Computed values

gaseous SiF4(NMe3)⁺, doublet, in loosely held pieces, cation of: tetrafluoro(trimethylamine)silicon
functional: ωB97X-D3(BJ)
d_min(Si–F): 1.561 angstrom
d(Si–N): 4.523 angstrom